- Ge1 Na4 O6 Si1 in Cm, #8, 1 + 1 superlattice: SOGGA CBM effective mass 0.44 m₀
- Cd1 Hg1 Mg1 Se4 Zn1 in Pm, #6, 2 + 2 superlattice: GGA-PBEsol CBM effective mass 0.06 m₀
- Br2 Cl4 Cs1 Rb1 in P-3m1, #164, 3 + 3 superlattice: r2SCAN meta-GGA CBM effective mass 1.22 m₀
- Cd2 K2 O4 Rb1 Tl1 in P4mm, #99, 1 + 1 superlattice: GGA-PBEsol CBM effective mass 1.03 m₀
- Ag1 Au1 F2 O4 Sr4 in C2/m, #12: HISS+SOC CBM effective mass 0.75 m₀
- Ba2 Mg1 S2 Se2 Sr1 in Pm, #6, 1 + 1 superlattice: BEEF-vdW CBM effective mass 0.47 m₀
- matlockite-type BaFI in P4/nmm, #129: DFT-LDA CBM effective mass 0.42 m₀
- La2TaNbO8 in Cm, 1 + 1 superlattice: GGA-PBEsol CBM effective mass 1.07 m₀
- BaSrOTe in P4/nmm, 1 + 1 superlattice: GGA-PBEsol CBM effective mass 0.34 m₀
- Br1 F1 Rb1 in I4/mmm, #139: r2SCAN meta-GGA CBM effective mass 1.26 m₀
- Cs2LaScCd2S6 in C2/m, 1 + 1 superlattice: DFT-LDA CBM effective mass 1.00 m₀
- C1 Mg1 Zn1 in P3m1, #156, 3 + 3 superlattice: mTASK CBM effective mass 0.07 m₀
- Pt3 Rb2 S4 in Fmmm, #69: MS2 CBM effective mass 0.89 m₀
- Ca1 Cs2 Mg1 Sb2 in P-4m2, #115: GGA-PBEsol CBM effective mass 0.19 m₀
- RbCu2Cl2I in P21/m: GGA-PBEsol CBM effective mass 0.36 m₀
- MgCdSe2 in I-42d: rSCAN CBM effective mass 0.17 m₀
- Ge1 Si3 in I-42d, #122: r2SCAN meta-GGA (remark: doubtful) CBM effective mass 0.27 m₀
- Ag2 Al1 Ga1 O4 in R-3m, #166, 2 + 2 superlattice: HSE06 hybrid DFT CBM effective mass 0.48 m₀
- Mg2 S1 Se1 in Pca2_1, #29, 2 + 2 superlattice: GGA-PBEsol CBM effective mass 0.22 m₀
- Al1 Ga1 Mg1 Se4 in P222, #16, 1 + 1 superlattice: WC CBM effective mass 0.18 m₀
- Lu1 S8 Ta2 Y1 in P2/m, #10, 1 + 1 superlattice: BEEF-vdW CBM effective mass 0.39 m₀
- As1 Ga2 In1 P1 Sb1 in Pmn2_1, #31, 2 + 2 superlattice: r2SCAN meta-GGA (remark: doubtful: the gap is so narrow that the bands may be inverted) CBM effective mass 0.04 m₀
- Cd1 Ge1 N2 in I-42d, #122: DFT-LDA CBM effective mass 0.13 m₀
- Sr2SiGeO6 in P4/mmm, 1 + 1 superlattice: r2SCAN meta-GGA CBM effective mass 0.26 m₀
- RbKCu2C4 in P-4m2, 1 + 1 superlattice: HSE06 hybrid DFT CBM effective mass 0.46 m₀
- Ba2 Bi1 H2 Mg2 Sb1 in P2_1/m, #11, 2 + 2 superlattice: r2SCAN meta-GGA (remark: doubtful) CBM effective mass 0.44 m₀
- Ga1 O4 V1 in I-4, #82: GGA-PBEsol CBM effective mass 2.34 m₀
- α-AgGaO2 in R-3m, #166: WC CBM effective mass 0.32 m₀
- Cd2 Hg1 S4 Zn1 in Pc, #7, 2 + 2 superlattice: GGA-PBEsol CBM effective mass 0.08 m₀
- Ge1 S4 Si1 in P2_1, #4: MS-PBEl CBM effective mass 1.20 m₀
- Br4 H2 Lu1 Sc1 in P-6m2, #187, 1 + 1 superlattice: DFT-LDA (remark: doubtful) CBM effective mass 2.07 m₀
- MgHgS2 in I-42d: SOGGA CBM effective mass 0.17 m₀